Calculated properties

electron-induced dipolar dissociation of gaseous AlH2(OSiH3) into AlH2⁺ and SiH3O⁻ by CCSD(T)//ωB97X-D3(BJ) (remark: not checked against measurements) => thermochemical threshold energy at 0 K 9.75 eV
the gas-phase dissociative electron attachment e⁻ + SnCl3(NEt2) → SnCl2(NEt2)⁻ + Cl by r2SCAN-D4//ωB97X-D3(BJ) (remark: not checked against measurements) => thermochemical threshold energy at 0 K 0.30 eV
dissociative electron attachment to gas-phase V(O)H yielding H⁻ and VO by CCSD(T)//ωB97X-D3(BJ) (remark: not checked against measurements; some of this molecule's thresholds have a large triples correction) => thermochemical threshold energy at 0 K 1.79 eV
dissociative attachment process e + HfCl2Br → Cl + HfClBr⁻ in the gas phase by PBE0-D3(BJ)//ωB97X-D3(BJ) (remark: not checked against measurements) => thermochemical threshold energy at 0 K 3.92 eV
gas-phase dissociative ionization e⁻ + CH2OMe → HCHO⁺ + CH3 + 2 e⁻, parent molecule: methoxymethyl radical by PBE0-D3(BJ)//ωB97X-D3(BJ) (remark: not checked against measurements) => thermochemical threshold energy at 0 K 11.18 eV
the gas-phase dissociative ionization e⁻ + Si(OH)(OtBu) → Si(OH) + OtBu⁺ (rearranged) + 2 e⁻ by B2GP-PLYP-D3(BJ)//ωB97X-D3(BJ) (remark: not checked against measurements) => thermochemical threshold energy at 0 K 10.70 eV
formation of the AsH3⁺/InH3⁻ ion pair in electron collisions with free InH3(AsH3) molecules by ωB97M-V//ωB97X-D3(BJ) (remark: not checked against measurements) => thermochemical threshold energy at 0 K 9.49 eV
gas-phase dissociative ionization e⁻ + SnH(vinyl) → Sn(vinyl)⁺ + H + 2 e⁻ by r2SCAN-D4//ωB97X-D3(BJ) (remark: not checked against measurements) => thermochemical threshold energy at 0 K 9.36 eV
dissociative ionization of gas-phase MoO2Cl(NH2) by electron impact to give MoO2(NH2)⁺ + Cl + 2e⁻ by B2GP-PLYP-D3(BJ)//ωB97X-D3(BJ) (remark: not checked against measurements) => thermochemical threshold energy at 0 K 12.68 eV
dissociative electron attachment to gas-phase GeCl2I yielding Cl⁻ and GeClI by r2SCAN-D4//ωB97X-D3(BJ) (remark: not checked against measurements) => thermochemical threshold energy at 0 K -1.30 eV
electron-induced loss of a singly charged oxygen cation from gas-phase ReO(OH) leaving neutral Re(OH) and 2 free electrons by PBE0-D3(BJ)//ωB97X-D3(BJ) (remark: not checked against measurements) => thermochemical threshold energy at 0 K 20.48 eV
dissociative electron attachment to gas-phase RuClBr3 yielding Br⁻ and RuClBr2 by B2GP-PLYP-D3(BJ)//ωB97X-D3(BJ) (remark: not checked against measurements) => thermochemical threshold energy at 0 K -0.89 eV
gas-phase dissociative electron attachment e⁻ + CoMe → Co⁻ + CH3 by CCSD(T)//ωB97X-D3(BJ) (remark: not checked against measurements; spin-contaminated) => thermochemical threshold energy at 0 K 1.49 eV
gas-phase electron-impact dissociative ionization B(SH) + e⁻ → B⁺ + SH + 2e⁻ by ωB97M-V//ωB97X-D3(BJ) (remark: not checked against measurements) => thermochemical threshold energy at 0 K 12.43 eV
the gas-phase dissociative ionization e⁻ + BeF → Be + F⁺ + 2 e⁻ by CCSD(T)//ωB97X-D3(BJ) (remark: not checked against measurements) => thermochemical threshold energy at 0 K 23.11 eV
dissociative attachment process e + IrF3 → F + IrF2⁻ in the gas phase by ωB97M-V//ωB97X-D3(BJ) (remark: not checked against measurements) => thermochemical threshold energy at 0 K 0.49 eV
gas-phase dissociative ionization e⁻ + ZnMeCl → ZnMe⁺ + Cl + 2 e⁻ by r2SCAN-D4//ωB97X-D3(BJ) (remark: not checked against measurements) => thermochemical threshold energy at 0 K 12.11 eV
ionizing electron–W(OH)4 collision in the gas phase that yields the W(OH)3 cation, a neutral OH fragment and 2 free electrons by r2SCAN-D4//ωB97X-D3(BJ) (remark: not checked against measurements) => thermochemical threshold energy at 0 K 10.82 eV
gas-phase dissociative electron attachment e⁻ + CpH → C5H5⁻ (SMILES [C]1=CCC=C1) + H, parent molecule: cyclopentadiene by B2GP-PLYP-D3(BJ)//ωB97X-D3(BJ) (remark: not checked against measurements) => thermochemical threshold energy at 0 K 3.82 eV
the gas-phase dissociative electron attachment e⁻ + c-C4HF7 → c-C4F7 + H⁻, parent molecule: heptafluorocyclobutane by B2GP-PLYP-D3(BJ)//ωB97X-D3(BJ) (remark: not checked against measurements) => thermochemical threshold energy at 0 K 3.64 eV
gas-phase ion-pair formation e⁻ + SiCl3(OSiMe3) → SiCl3⁻ + OSiMe3⁺ (rearranged) + e⁻ by PBE0-D3(BJ)//ωB97X-D3(BJ) (remark: not checked against measurements) => thermochemical threshold energy at 0 K 8.86 eV
gas-phase dissociative electron attachment e⁻ + i-C3F7 → CF3CF⁻ + CF3, parent molecule: heptafluoroisopropyl radical by PBE0-D3(BJ)//ωB97X-D3(BJ) (remark: not checked against measurements) => thermochemical threshold energy at 0 K 1.95 eV
gas-phase dissociative ionization e⁻ + MoCl5(NHtBu) → MoCl4(NHtBu) + Cl⁺ + 2 e⁻ by B2GP-PLYP-D3(BJ)//ωB97X-D3(BJ) (remark: not checked against measurements; the neutral has a lower form) => thermochemical threshold energy at 0 K 14.50 eV
electron-attachment-induced CF3 loss from gas-phase SiH2(CF3) giving SiH2⁻ by r2SCAN-D4//ωB97X-D3(BJ) (remark: not checked against measurements) => thermochemical threshold energy at 0 K 1.39 eV
the gas-phase dissociative electron attachment e⁻ + TeOF2 → TeOF + F⁻ by ωB97M-V//ωB97X-D3(BJ) (remark: not checked against measurements) => thermochemical threshold energy at 0 K 0.73 eV
the gas-phase ion-pair formation e⁻ + RhH(CO)4 → Rh(CO)4⁺ + H⁻ + e⁻ by r2SCAN-D4//ωB97X-D3(BJ) (remark: not checked against measurements) => thermochemical threshold energy at 0 K 9.09 eV
the gas-phase dissociative ionization e⁻ + Si(nPr)Cl2 → SiCl2⁺ + nPr + 2 e⁻ by CCSD(T)//ωB97X-D3(BJ) (remark: not checked against measurements) => thermochemical threshold energy at 0 K 11.53 eV
electron-induced loss of a singly charged iodine cation from gas-phase CCl2BrI leaving neutral CCl2Br and 2 free electrons by r2SCAN-D4//ωB97X-D3(BJ) => thermochemical threshold energy at 0 K 11.80 eV
the gas-phase dissociative ionization e⁻ + B(vinyl)2 → B(vinyl)⁺ + C2H3 + 2 e⁻ by CCSD(T)//ωB97X-D3(BJ) (remark: not checked against measurements) => thermochemical threshold energy at 0 K 12.46 eV
the gas-phase ion-pair formation e⁻ + Mg(O2CH)2 → Mg(O2CH)⁺ + O2CH⁻ + e⁻ by B2GP-PLYP-D3(BJ)//ωB97X-D3(BJ) (remark: not checked against measurements) => thermochemical threshold energy at 0 K 9.15 eV
gas-phase electron-impact dissociative ionization MoBr2(CO)2 + e⁻ → CO⁺ + MoBr2(CO) + 2e⁻ by B2GP-PLYP-D3(BJ)//ωB97X-D3(BJ) (remark: not checked against measurements) => thermochemical threshold energy at 0 K 16.01 eV
dissociative ionization of gas-phase SeO2Br2 by electron impact to give SeOBr2⁺ + O + 2e⁻ by PBE0-D3(BJ)//ωB97X-D3(BJ) (remark: not checked against measurements) => thermochemical threshold energy at 0 K 12.47 eV